Computed values

We ran r²SCAN molecular dynamics on the recoil ejection of HfS from the surface of reconstructed bare monoclinic HfO₂(001) with O then replaced by S at 11.4 per nm² (HfS (bridging ligands included) given a 19.54 eV kick normal to and out of the surface, 2 Hf-O, 4 Hf-S and 2 S-Hf bonds to the surface, Hf lying 1.36 Å below the top atom, 1.06 nm² lateral cell, 0 K, one MD run) and found that its kinetic energy of HfS along the surface normal at t = 13.79 fs is 17.61 eV, its kinetic energy of HfS along the surface normal at t = 25.1 fs is 15.38 eV, its kinetic energy of HfS along the surface normal at t = 39.41 fs is 13.38 eV, its kinetic energy of HfS along the surface normal at t = 54.77 fs is 11.84 eV, its kinetic energy of HfS along the surface normal at t = 70.55 fs is 10.40 eV and its kinetic energy of HfS along the surface normal at t = 86.11 fs is 8.97 eV.